Computed values

According to r2SCAN+U, VGaIn2O6 (R3) has a shear modulus of 64.5 GPa, a Young's modulus of 174 GPa, a Poisson ratio of 0.35, a density of 6.64 g/cm³, a hydrostatic bulk modulus of 187 GPa and a universal anisotropy index of 0.58.